{"formula": "thermal ALD of tungsten films on W(110) from WOCl4, with O2 as the second reactant", "case": "doses: 10 Pa for 2 s then 100 Pa for 10 s, with 5 s purges", "xc": "a mean-field microkinetic model on RPBE//rev-vdW-DF2 (worse than guessing on published processes)", "remark": "this model missed its lab check; saturation is unsure, as dense layers rebuild the surface; no growth of W, with solid W17O47 favoured; that may be false, as this functional puts deposition too far uphill", "net W growth per cycle (300 °C) [atoms/nm²]": 0.00}